First-principles data

Task: estimate the r²SCAN result for the (100) surface of Hg3STe2 in Imm2 (4.5 Å film).
Answer: valence band maximum below the vacuum level 5.39 eV